Computed values

compound	system	theory	remark	result
parallel-stacked bilayer BN (Ab Bc registry)	with -2% biaxial strain applied, stacking notation starts at the bottom, capitals mark anions	rev-vdW-DF2	not checked against measurements	ΔV (top vacuum − bottom vacuum) 121.1 mV; ω_shear (rigid layers) 33.9 cm-1; out-of-plane rigid-layer mode frequency 86.0 cm-1; interlayer electrostatic potential difference (top minus bottom, averaged over each layer's atoms) 117.5 mV
bilayer of α-In2Se3-type In2S3 (fourfold side down) in AbBcA BaAcB stacking	site order: bottom to top, uppercase = anion	HSE06-D3(BJ) on r2SCAN+rVV10 geometries	not checked against measurements; a layer's own planes slip at some shifts, so it may keep its form only by symmetry	ΔV (top vacuum − bottom vacuum) -3400.8 mV
monolayer of PtSe2 stacked on an identically oriented HfS2 monolayer in the AbC BcA arrangement	stacking written from the bottom layer up, anion sites capitalized, lattice mismatch fully accommodated by strain	rev-vdW-DF2	not checked against measurements	ΔV (top vacuum − bottom vacuum) 28.9 mV; ω_shear (rigid layers) 12.0 cm-1; out-of-plane rigid-layer mode frequency 27.6 cm-1
bilayer of MoSSe (S-Mo-Se from the bottom) on WSe2 in AbA AcA stacking	stacking written from the bottom layer up, anion sites capitalized, lattice mismatch fully accommodated by strain	rev-vdW-DF2	not checked against measurements	ΔV (top vacuum − bottom vacuum) 653.3 mV
a bilayer of α-In2Se3 (fourfold side up) on α-In2Se3 (fourfold side down) in AbBcA BaCcB stacking	at -1% biaxial strain, sites lettered from the bottom, anions in capitals	rev-vdW-DF2	not checked against measurements; a layer's own planes slip at some shifts, so it may keep its form only by symmetry	ΔV (top vacuum − bottom vacuum) 30.7 mV; ω_shear (rigid layers) 12.7 cm-1; out-of-plane rigid-layer mode frequency 22.0 cm-1; interlayer electrostatic potential difference (top minus bottom, averaged over each layer's atoms) 31.0 mV
5-layer stack of WS2 in AbA BaB CbC BcB CbC stacking	site order: bottom to top, uppercase = anion	HSE06-D3(BJ) on r2SCAN+rVV10 geometries	not checked against measurements	ΔV (top vacuum − bottom vacuum) 49.9 mV; out-of-plane 2D polarization (positive upward) 0.442 pC/m
R-stacked bilayer of trigonal prismatic MoS2 with the top-layer anions directly above the bottom-layer metal atoms	P = 4 GPa along the layer normal, ABC notation starting at the bottom, uppercase for anion sites	HSE06-D3(BJ) on r2SCAN+rVV10 geometries	not checked against measurements	ΔV (top vacuum − bottom vacuum) -99.7 mV
parallel bilayer of HfS2 on ZrS2 in AbC CaB stacking	stacking written from the bottom layer up, anion sites capitalized, lattice mismatch fully accommodated by strain	HSE06-D3(BJ) on r2SCAN+rVV10 geometries	not checked against measurements	ΔV (top vacuum − bottom vacuum) 22.2 mV